Simulation summary

- Ni₄Ta₄B₃(112̄0) slab [P6̄m2, No. 187], spin-unpolarized: r²SCAN surface energy σ 2.5 J m⁻²
- Cd9O2S7 [P21]: HSE smallest vertical energy difference, up to 5 eV, between the electron band and the next band near the conduction band edge in HSE06 1.66 eV
- I-42d CuGaTe2(103) on Pnnm FeAs2(010): r²SCAN+rVV10 work per unit area to separate the interface into two free surfaces 0.881 J m⁻², shortest distance across the interface 2.40 Å, interface dipole potential -0.261 eV
- tin dioxide (101)/barium metasilicate (001) interface: r²SCAN+rVV10 with HSE06 band edges band offset VBM(SnO₂) − VBM(BaSiO₃) 0.774 eV, band offset CBM(SnO₂) − CBM(BaSiO₃) -2.83 eV
- PbFI/ZrSeS bilayer: HSE06 with r²SCAN's spin-orbit shift theoretical bandgap of ZrSeS 1.38 eV, theoretical bandgap of PbFI 2.77 eV
- Al₀.₇Si₀.₃ON₀.₄₃ gate dielectric on 4H-SiC: dielectric-dependent PBE0 (remark: a learned potential made the glass) theoretical gate dielectric bandgap 6.12 eV
- nickel germanide (011) covered by strontium (101̄1): r²SCAN+rVV10 work per unit area to separate the interface into two free surfaces 2.09 J m⁻², shortest distance across the interface 2.93 Å, contact potential difference V_CPD -2.20 eV
- bismuth selenide (0001) covered by tin disulfide (0001), lattice match 2: r²SCAN+rVV10 work per unit area to separate the interface into two free surfaces 0.223 J m⁻², shortest distance across the interface 3.40 Å, interface dipole potential 0.0179 eV
- TaSi2 on InAs(001): r²SCAN interfacial energy γ 1.48 J m⁻²
- cubic cadmium selenide (110) covered by silver aluminum selenide (101): r²SCAN+rVV10 work per unit area to separate the interface into two free surfaces 0.374 J m⁻², shortest distance across the interface 2.42 Å, interface dipole potential 0.364 eV
- TaYBa₂O₆ [I4/m, No. 87]: r²SCAN ΔEf -3.5 eV atom⁻¹
- bismuth oxyfluoride (001) covered by Cr₃C (011): r²SCAN+rVV10 (remark: this method failed a lab check: work of separation) work per unit area to separate the interface into two free surfaces 1.62 J m⁻²
- barium hydride iodide (001)/SiC₂N₄ (100) interface: r²SCAN+rVV10 with HSE06 band edges band offset VBM(BaHI) − VBM(SiC₂N₄) 3.99 eV, band offset CBM(BaHI) − CBM(SiC₂N₄) 1.92 eV
- tungsten disilicide (001) covered by body-centered cubic tungsten (100), lattice match 3: r²SCAN+rVV10 work per unit area to separate the interface into two free surfaces 6.00 J m⁻², shortest distance across the interface 2.43 Å, contact potential difference V_CPD -0.412 eV
- Fm-3m NaBr(100) on Pnma Nd2S3(101): r²SCAN+rVV10 work per unit area to separate the interface into two free surfaces 0.502 J m⁻², shortest distance across the interface 2.83 Å, interface dipole potential -0.441 eV
- bismuth (0001) covered by BaMoO₃ (110): r²SCAN+rVV10 work per unit area to separate the interface into two free surfaces 0.448 J m⁻², shortest distance across the interface 3.06 Å, contact potential difference V_CPD -0.554 eV
- cadmium (0001)/lithium niobate-structured lithium tantalate (101̄0) interface: r²SCAN+rVV10 (remark: this method failed a lab check: a work of adhesion's change between two substrates) reversible work per unit area to separate the interface into two free surfaces 0.330 J m⁻², W_adh (upper limit 2 × metal surface energy) 0.331 J m⁻², angle of contact 106 deg
- Gd₂BiO₂ (103)/cubic zinc sulfide (110), lattice match 2: r²SCAN+rVV10 with HSE06 band edges (remark: this method failed a lab check: a barrier's change between two metals on one substrate; 4f levels left out) electron injection barrier 1.40 eV, hole injection barrier 2.00 eV
- Mg₂Sc₂N [P3̄m1, No. 164]: vdW-DF-cx (remark: the crystal is unstable) exothermicity of the reaction with Mg(s) 0.04 eV per Mg atom
- Zr₃MgN(221) slab [Pm3̄m, No. 221]: r²SCAN+rVV10 work function Φ 3.8 eV
- calcium sulfate (100)/scandium vanadate (100) interface: r²SCAN+rVV10 with HSE06 band edges band offset VBM(CaSO₄) − VBM(ScVO₄) -0.485 eV, band offset CBM(CaSO₄) − CBM(ScVO₄) 3.59 eV
- zinc antimonate (100)/magnesium antimonate (100) interface: r²SCAN+rVV10 with HSE06 band edges band offset VBM(ZnSb₂O₆) − VBM(MgSb₂O₆) 0.0329 eV, band offset CBM(ZnSb₂O₆) − CBM(MgSb₂O₆) -0.427 eV
- ruthenium (101̄0)/magnesium fluoride (110), lattice match 2: r²SCAN+rVV10 with HSE06 band edges (remark: this method failed a lab check: a barrier's change between two metals on one substrate) electron injection barrier 3.00 eV, hole injection barrier 6.63 eV
- indium arsenide/AlAs₀.₀₆₂₅Sb₀.₉₃₇₅ on a (110) GaSb substrate: HSE06+SOC band offset CBM(AlAs₀.₀₆₂₅Sb₀.₉₃₇₅) − CBM(InAs) 1.41 eV, band offset VBM(InAs) − VBM(AlAs₀.₀₆₂₅Sb₀.₉₃₇₅) -0.184 eV, theoretical bandgap of InAs 0.253 eV, theoretical bandgap of AlAs₀.₀₆₂₅Sb₀.₉₃₇₅ 1.48 eV